Computed values

crystal	space group	system	method	shortest Ga–Ga distance [angstrom]
La3Zn8GaIn3	P1	far pair	r²SCAN	4.439
Pt2Ni4Al5Ga	I4mm	far pair	r²SCAN	4.952
Sn₆GaGe₈C₃	P1	large pair separation	r²SCAN	4.558
Be2Cd5GaSe8	P1	close pair	r²SCAN	4.320